Computed values

C₆H₃O₂NCl₂ (P1̄) was studied in r²SCAN+rVV10 shifted to the HSE06 gap, where its refractive index at long wavelengths equals 1.84, its electronic permittivity equals 3.40, its refractive index at 589 nm equals 1.91, its birefringence at long wavelengths equals 0.495, its birefringence at 589 nm equals 0.559 and its Abbe number equals 16. Within r²SCAN, Hf₃MnNi₁₂ (P4/mmm) is found to have a sizes of spin moments (with spin-orbit coupling, Mn) of 3.72 μB and a net spin moment (with spin-orbit coupling) of 5.46 μB per formula unit. Ba₂ZrSe₂S₂ (I4/mmm) was studied in r²SCAN+rVV10 shifted to the HSE06 gap, where its calculated onset above band gap equals 0.94 eV, its onset of direct absorption at 10 per μm equals 2.39 eV, its direct absorption at 589 nm equals 1.3 per μm and its efficiency of an ideal solar cell 0.5 μm thick by direct absorption equals 15.8 %. Within r²SCAN, Ca₂Rh₃Al₉ (C2/c) is found to have an energy of formation of -0.75 eV/atom. Within r²SCAN, VRu₃ (P6₃/mmc) is found to have a permittivity at 633 nm (ε1) of 9.5 and a permittivity at 633 nm (ε2) of 48. MgPtAuIn (F4̄3m) was studied in r²SCAN, where its energy of formation equals -0.56 eV/atom. Within r²SCAN+rVV10, tin(II) fluoroborate (C2/m) is found to have a mean electron mass of 1.30 m_e. CuIn2AsS2 (I-4m2) was studied in r²SCAN, where its mean Bader basin volume (Cu) equals 14.8 Å³, its mean Bader basin volume (In) equals 20.8 Å³, its mean Bader basin volume (As) equals 31.4 Å³ and its mean Bader basin volume (S) equals 26.7 Å³. K₂ScPaSe₄ (P2/m) was studied in r²SCAN+rVV10, where its states at the Fermi level equals 0.38 per eV per atom. Pd2InBi (P4/mmm) was studied in r²SCAN, where its colour CIELAB (L*) equals 82, its colour CIELAB (a*) equals -3, its colour CIELAB (b*) equals 4 and its colour CIELAB (C*) equals 4. SrPd₄Te₂ (P4₂/mnm) was studied in r²SCAN, where its resistivity times mean free path along worst axis equals 58.6 ×10⁻¹⁶ Ω m². Gd₂Fe₁₇C₃ (R3̄m) was studied in r²SCAN, where its resistivity times mean free path along worst axis equals 25.2 ×10⁻¹⁶ Ω m² and its spin polarisation of current equals 48 %. Within r²SCAN shifted to the HSE06 gap, Ba₂CuO₂Cl (R3̄m) is found to have an onset of direct absorption at 1 per μm of 3.94 eV, a calculated onset above band gap of 0.05 eV, an onset of direct absorption at 10 per μm of 4.31 eV, a direct absorption at 589 nm of 0.00 per μm and an efficiency of an ideal solar cell 0.5 μm thick by direct absorption of 0.1 %. Within r²SCAN, Ni₂HfGe (P6₃/mmc) is found to have a permittivity at 633 nm (ε1) of 9.0 and a permittivity at 633 nm (ε2) of 14. Li₄MoBr₆F (F4̄3m) was studied in r²SCAN+U+rVV10, where its mean Bader charge (Li) equals 0.90 e, its mean Bader charge (Mo) equals 1.57 e, its mean Bader charge (Br) equals -0.71 e and its mean Bader charge (F) equals -0.93 e. Ti₃NbRh₄ (Pmma) was studied in r²SCAN, where its width of hyperbolic range equals 0.00 eV and its mean interband ε2 from 800 to 2500 nm equals 48. Ag₅BiSe₅ (C2/m) was studied in r²SCAN, where its absorption of a small sphere in water (400 to 700 nm) equals 12 μm²/μm³ and its absorption of a small sphere in water (700 to 1350 nm) equals 11 μm²/μm³. Sm₃InS₆ (Pnnm) was studied in r²SCAN, where its electron density of states mass equals 0.65 m_e, its effective density of conduction states at 300 K equals 1.3e+19 per cm³, its distance to the next conduction band equals 0.00 eV, its hole mass equals 1.6 m_e, its hole density of states mass equals 3.2 m_e and its effective density of valence states at 300 K equals 1.4e+20 per cm³. Within r²SCAN, CaIn₅O₈ (F4̄3m) is found to have a mean Bader basin volume (Ca) of 13.5 Å³, a mean Bader basin volume (In) of 13.5 Å³ and a mean Bader basin volume (O) of 14.8 Å³. Within r²SCAN, La₃Pd₂Cu₃ (Cmcm) is found to have a plasma frequency of 2.68 eV, a rms Fermi velocity of 3.11 ×10⁵ m/s, a resistivity times mean free path of 23.6 ×10⁻¹⁶ Ω m², a lowest plasma frequency of 2.18 eV, a highest plasma frequency of 2.97 eV and a resistivity times mean free path along best axis of 18.1 ×10⁻¹⁶ Ω m². CsCeMo₂O₈ (P3̄m1) was studied in r²SCAN+U, where its quadrupole coupling size (Mo) equals 0.305 MHz and its highest NQR line (Mo) equals 0.092 MHz. Within r²SCAN+rVV10, FrMgP (P4/nmm) is found to have a distance to the next valence band of 0.00 eV. Within r²SCAN, LaMgIn₃ (I4̄m2) is found to have a volume of 26.7 Å³/atom. Within r²SCAN+rVV10, rhodium triammine trichloride (P2₁/m) is found to have an electron mass (at 10° from the normal to the bc plane) of 1.8 m_e, an electron mass (along b) of 3.0 m_e and an electron mass (at 10° from c) of 5.0 m_e. La3Zn3Al2 (Cmcm) was studied in r²SCAN, where its unscreened plasma energy of free electrons equals 2.34 eV, its least unscreened plasma energy over polarisations equals 2.19 eV, its lowest plasmon equals 12.18 eV, its plasmonic quality −ε1/ε2 at 633 nm equals 0.12, its sunlight absorbed by an opaque piece equals 40 % and its daylight through a 10 nm film equals 20 %. Within r²SCAN, MgRh8 (I4/mmm) is found to have a resistivity times mean free path along worst axis of 8.61 ×10⁻¹⁶ Ω m² and a spin polarisation of current of 23 %. Within r²SCAN, FeNi₂ (C2/m) is found to have an elastic constant (C44) of 51.3 GPa, an elastic constant (C55) of 117 GPa, an elastic constant (C66) of 118 GPa, an elastic constant (C15) of -24.1 GPa, an elastic constant (C25) of 25.5 GPa and an elastic constant (C35) of 14.3 GPa. Within r²SCAN, CaAgGa3 (I4mm) is found to have an elastic constant (C11) of 99.9 GPa, an elastic constant (C12) of 26.5 GPa, an elastic constant (C13) of 61.7 GPa, an elastic constant (C33) of 105 GPa, an elastic constant (C44) of 26.4 GPa and an elastic constant (C66) of 32.6 GPa. Within HSE, weberite-type Na₂NiCrF₇ is found to have a sizes of the largest moments within atomic spheres (Cr) of 2.42 μB and a sizes of the largest moments within atomic spheres (Ni) of 1.75 μB. Within r²SCAN, Mg₆RhCu₅ (Cmmm) is found to have a width of hyperbolic range of 0.00 eV and a mean interband ε2 from 800 to 2500 nm of 32. AgIrVO₆ (P3̄1c) was studied in r²SCAN, where its plasma frequency equals 0.72 eV, its rms Fermi velocity equals 1.19 ×10⁵ m/s, its resistivity times mean free path equals 122 ×10⁻¹⁶ Ω m², its lowest plasma frequency equals 0.69 eV, its highest plasma frequency equals 0.74 eV and its resistivity times mean free path along best axis equals 118 ×10⁻¹⁶ Ω m². Within r²SCAN + SOC, CsBa₂Ni₂H₁₁ (I4/mmm) is found to have a valence spin splitting of 0.00 meV, a valence spin splitting coefficient α of 0.00 eV Å, a conduction spin splitting of 0.00 meV and a conduction spin splitting coefficient α of 0.00 eV Å.